Calculated properties

the Wannier-Mott model (on r²SCAN's masses and permittivity) predicts that rhombohedral SnP2Se6 (R3) has a binding energy of the exciton by the Wannier-Mott model of 0.069 eV and a radius of the exciton by the Wannier-Mott model of 14.6 Å.